crystal  symmetry  method  energy of mixing from Ag2HgSnS2Se2 and Ag2HgSnS2Te2 in the Fmm2 structure [meV/atom]
Ag2HgSnS2TeSe  No. 8  HISS+SOC  -0.304